DFT results

BaCuPO4 in I-4, No. 82 by DFT-HSE06 (remark: doubtful: it relaxed to a cell whose proportions differ from the given one's by over 8%) -> me* 0.51 m₀
C2Cl3N in Cmc21, No. 36, 3 GPa by TASK -> me* 1.40 m₀
NiAs-type BaO, 4 GPa by GLLB-SC -> me* 0.53 m₀ [experiment: BaO (phase not stated) at ambient pressure: electron mass 0.86 m_e (500 to 700 K, polaron, Hall mobility)]
Cd3Zn3Se5Te in P3m1, No. 156 by DFT-PBEsol -> me* 0.06 m₀
MgZrO3 in P4mm, on the lattice of MgTiO3 by vdW-DF2 -> me* 0.41 m₀
TiPt2S3Se3 in R3, No. 146, in the TiSn2S3Se3 lattice by rev-vdW-DF2 (remark: doubtful) -> me* 1.76 m₀
CdCoAl4O8 in F-43m, No. 216 by r2SCAN+rVV10 -> me* 2.70 m₀
In3Al2P3As2 in Cm by DFT-r2SCAN -> me* 0.11 m₀
C7H4NiO2S7 in C2/c by optB88-vdW+U -> me* 4.49 m₀
α-cristobalite GeO2 by MS2 -> me* 0.44 m₀
ordered In0.5Ga0.5BAs2 in Cm, No. 8 by DFT (LDA) (remark: doubtful: the gap is so narrow that the bands may be inverted) -> me* 0.18 m₀
Zn2Ga2N2SO in Pm, No. 6 by DFT-r2SCAN -> me* 0.16 m₀
MgTiCl6 in P3, No. 143 by mBEEF -> me* 4.28 m₀
Pb3ZrTiSnO9 in Cm, No. 8, -0.5% biaxial strain parallel to (010) by DFT-r2SCAN (remark: doubtful) -> me* 1.83 m₀
BaSiF6 in Fm-3m, No. 225 by DFT-PBEsol -> me* 0.61 m₀
C5H6N4O in P21, No. 4 by r2SCAN+D3(BJ)-ATM -> me* 4.32 m₀